DFT results

HSE06+rVV10 on r2SCAN+rVV10 geometries predicts that one magnesium atom on an unsupported, defect-free monolayer of 1T-HfSe2 (remark: the same calculation in r2SCAN+rVV10 missed its lab check; may not be converged) has a binding energy (at its deepest site, against the free atom, positive if bound) of 1.08 eV and an energy relative to the free atom (at the transition state for passing through) of 2.05 eV.